Calculated properties

## oxygen-vacancy–hydrogen complex near the interface of an amorphous HfO2 film on amorphous InGa3Zn2O8, in the amorphous HfO2, 1.0 Å away from interface 1
DFT-r2SCAN results
remark: one site in one model; shallow levels aren't counted; the passivant doesn't stay bonded at the defect; includes a wider rearrangement of the stack
equilibrium charge state over the entire bandgap of amorphous InGa3Zn2O8: 3 e

## Al replacing Ga near the interface of an amorphous Al2O3 layer on amorphous InGa3Zn2O8, in the amorphous InGa3Zn2O8, 0.3 Å away from interface 1
TASK results
remark: one site in one model; shallow levels aren't counted
equilibrium charge state over the entire bandgap of amorphous InGa3Zn2O8: 0.00 e